Computed values

Q: What does r2SCAN+rVV10 give for an α-PbO2-type (TiO2)_16 cell with Ba occupying 1 and Ta occupying 2 of the Ti positions (lowest in energy of the arrangements tried, cell shape and volume relaxed, space group C2) (remark: not checked against measurements; the α-PbO2-type cell is partly reconstructed; the α-PbO2-type cell's phonons weren't tested)?
A: The shortest lattice parameter is 4.611 Å, the intermediate unit-cell length is 5.008 Å, the largest unit cell length is 5.530 Å, the unit-cell volume per formula unit (V/Z) is 31.90 Å^3 and the max. displacement from ideal site is 0.86 Å.

Task: estimate the PBEsol result for the (311) twin domain boundary in β-Ga2O3 (remark: not checked against measurements; a lower structure may exist; the cut leaves faces that lie above the crystal's plain ones).
Answer: separation energy 1.68 J/m^2

Q: What does r²SCAN give for an O atom (neighbours Ga at 1.80 Å (which has 4 O), Zn at 1.92 Å (4 O), Zn at 1.93 Å (5 O)) in amorphous Ga-Zn oxide (Ga:Zn = 2:1) (defect-free, quenched sample 2) (remark: not checked against measurements; a learned potential made the glass)?
A: The initial-state O 1s core-level shift (CLS) from the mean O binding energy in the defect-free film is -0.63 eV.

Task: estimate the r²SCAN result for Mn-doped Cu(111)/bcc Ta(110) coincidence interface (area per solute 0.78 nm², surface cell ratio 14:10, relative rotation 10.2°, residual Ta strain 3.1% / -2.7%) (remark: this method missed its lab check; an idealized interface, with no sites tried inside the Ta; the conductor would break within itself first).
Answer: free-surface minus interface segregation energy per solute atom (Rice-Wang, negative = embrittling), with the solute on the Cu fracture surface -0.01 eV and Δ(2γ_int), solute on the Cu fracture surface 0.00 J/m^2

Q: What does r2SCAN-D4//ωB97X-D3(BJ) give for the gas-phase dissociative ionization e⁻ + RuMeF2 → RuF2 + CH3⁺ + 2 e⁻ (remark: not checked against measurements)?
A: The E_th (thermochemical, 0 K) is 12.21 eV.

Task: estimate the PBEsol (partly with r2SCAN force constants) + T-matrix and Boltzmann transport result for Pd_Si in zinc blende SiC (q = +2, no scattering by free electrons or holes) (remark: the same calculation in r2SCAN missed its lab check on dopants that give free carriers; the defect's scattering is probably a little low; may not be converged in the phonon mesh; from a small supercell, whose images affect the defect strongly).
Answer: phonon thermal conductivity at 300 K and a defect density of 1 × 10¹⁷ cm⁻³ 478 W m⁻¹ K⁻¹, lattice thermal conductivity (LTC) with 1 × 10^18 defects/cm^3 at T = 300 K 449 W m⁻¹ K⁻¹, lattice thermal conductivity (LTC) with 1 × 10^19 defects/cm^3 at T = 300 K 358 W m⁻¹ K⁻¹ and lattice thermal conductivity (LTC) with 1 × 10^20 defects/cm^3 at T = 300 K 187 W m⁻¹ K⁻¹

Task: estimate the RPBE//rev-vdW-DF2 result for the reaction RhCp(CO)2* → Rh(cyclo[CCHCHCHCH])(CO)2* + H* on Rh(111) precovered with 1.9 (Cp) per nm² (1.57 nm² of surface per periodic cell).
Answer: energy barrier for the surface reaction from the adsorbed initial state 1.06 eV, apparent activation energy relative to the gas-phase reactant 0.12 eV and E_TS(covered) − E_TS(clean), both relative to the gas phase 0.37 eV

Q: What does PBEsol ΔSCF on r2SCAN+rVV10 geometries give for a surface Al atom (bonded to 3 O, and to Cl of the adsorbate; 0.4 Å above the adsorbate-free surface's top heavy atom; one of 3 alike) beside intact adsorbed TiCl4 on clean α-Al2O3(0001) (adsorbed at a surface density of 0.73 × 10¹⁴ per cm²) (remark: its lab check passed, but had no case like this; partly dissociated, with a bond stretched by over 18%; its calibration, in a metal, may not carry over)?
A: The binding energy E_b of the aluminum 2p3/2 level with respect to the vacuum level of the surface without adsorbates (calibrated to one measured line) is 78.89 eV.

Q: What does transition-state theory on optB88-vdW//r2SCAN+rVV10 give for MoCl5 adsorbed on a full inhibitor layer of (dimethylamino)trimethylsilane (bound by SiMe3(NMe2) → SiC3H9* + C2H6N*; 0.8 per nm²) on bare amorphous HfO2 (1.19 nm² cell) (remark: not checked against measurements; one patch of a glass that a learned potential made; with estimated vibrations)?
A: The Arrhenius activation energy for molecular desorption (400 °C) is 2.87 eV, the log10 of the rate constant for non-dissociative desorption in s⁻¹ at 250 °C is -10.9, the log10 of the rate constant for non-dissociative desorption in s⁻¹ at 400 °C is -4.7 and the log10 of the rate constant for non-dissociative desorption in s⁻¹ at 550 °C is -0.8.

Q: What does ωB97M-V//ωB97X-D3(BJ) give for the gas-phase ion-pair formation e⁻ + Zr(OMe)4(CO) → Zr(OMe)3(CO)⁺ + OCH3⁻ + e⁻ (remark: not checked against measurements)?
A: The E_th (thermochemical, 0 K) is 8.39 eV.

Q: What does r²SCAN give for O vacancy with added N near the amorphous Al2O3/amorphous InGaZnO4 interface (5.1 Å from interface 2 on the amorphous Al2O3 side) (remark: one site in one model; shallow levels aren't counted; includes a wider rearrangement of the stack)?
A: The most stable defect charge state with the Fermi energy at the amorphous InGaZnO4 valence-band edge is 4 e and the thermodynamically stable charge state for E_F at the a-InGaZnO4 CBM is 0.00 e.

Task: estimate the transition-state theory on r2SCAN+rVV10 result for the reaction MoCl5 → MoCl5* (between the inhibitors) at a full inhibitor layer of acetic acid (bound by AcOH → C2H3O2* + ½ H2; 6.7 per nm²), less one molecule per cell, on bare Cu(111) (1.48 nm² cell, gas at 10 Pa) (remark: not checked against measurements; from a constrained structure, not a true saddle; the adsorbed precursor is ionized, so this holds only at about one per cell; the inhibitors move aside, over an unknown barrier; the product can fall back, so it assumes a further step that takes 1 s; the top may be a constrained point on the way into the layer; with estimated vibrations).
Answer: log10 of the site-normalized net reaction rate in s⁻¹ at 250 °C, with competing channels neglected 4.1, log10 of the site-normalized net reaction rate in s⁻¹ at 400 °C, with competing channels neglected 4.0 and log10 of the site-normalized net reaction rate in s⁻¹ at 550 °C, with competing channels neglected 1.5

Q: What does LC-ωPBE-D3(BJ)/SMD//B3LYP-D4 with no outer waters give for the aqueous conversion of [Cr(C4H4O6)(H2O)4]⁺ (octahedral, quartet, ligand bound by 1 alcohol O and 1 carboxyl O, protonated at alcohol O and carboxyl O) to [Cr(C4H4O6)(H2O)3]⁺ (octahedral, quartet, ligand bound by 1 alcohol OH and 2 carboxyl O, protonated at alcohol O and coordinated alcohol O) (balanced by liquid water; ligand, in any protonation state: L-tartrate) (remark: not checked against measurements)?
A: The change in standard Gibbs free energy at 25 °C is -0.9 kJ mol⁻¹.

Task: estimate the HSE06 ΔSCF on r2SCAN+rVV10 geometries result for an F atom (bonded to Si of the surface) of reacted GeF4 (split into F3GeHO (with OH from the slab, with no bond to the surface) and F (on Si)) on α-cristobalite SiO2(101) with 4.9 single silanols per nm² (coverage 0.61 per nm²) (remark: not checked against measurements; other products may be lower).
Answer: F 1s binding energy shift relative to F bonded to Ge in gas-phase GeF4 -1.34 eV

Task: estimate the HSE06 result for a nearest-neighbor Si_N–V_N pair in beta-Si3N4 (-1 charge state, spin-1/2, at N sites with 3 and 3 Si neighbors at average distances of 1.74 and 1.74 Å respectively, near-C1 symmetry) (remark: this charge is never the stable one).
Answer: N↑ − N↓ summed over all N atoms 0.24 electrons and N↑ − N↓ summed over all Si atoms 0.76 electrons

Task: estimate the PBE0-D3(BJ)//ωB97X-D3(BJ) result for the gas-phase ligand exchange B(CH3)3 + AlH3 → BH(CH3)2 + AlH2(CH3) (remark: not checked against measurements).
Answer: Δ_rH(298 K) 8.4 kJ mol⁻¹